Computed values

When the reaction GeH4(g) + Cl* → H* + GeH3Cl(g) (exchange with a surface group; the two bonds swap partners) at a surface Si atom on Cl/Si(111) (1.15 nm² cell) is calculated with transition-state theory on r2SCAN+rVV10 (remark: not checked against measurements), the log10 of the number of barrier crossings per second per free site from the gas at 1 Torr, 400 °C is -13.3, the log10 of the number of barrier crossings per second per free site from the gas at 1 Torr, 600 °C is -9.7, the log10 of the number of barrier crossings per second per free site from the gas at 1 Torr, 800 °C is -7.3 and the log10 of the number of barrier crossings per second per free site from the gas at 1 Torr, 1000 °C is -5.7.